With ωB97M-V//ωB97X-D3(BJ), we obtain for the gas-phase protolysis SnCl2 + HI → SnClI + HCl (remark: this method missed its lab check on activation energies) a H(TS) − H(separated reactants) at 298 K on the singlet (S = 0) surface of -4.7 kJ/mol.
Calculations on the reaction BH3* → BH2* + H* on Rh(211) precovered with 1.7 acac per nm² (1.78 nm² cell, acac: acetylacetonate) with r2SCAN+rVV10//rev-vdW-DF2 (remark: not checked against measurements; an adsorbed state may be short-lived; the slab's lower magnetic state isn't used) yield a reaction energy for separately adsorbed reactants and products of -0.45 eV.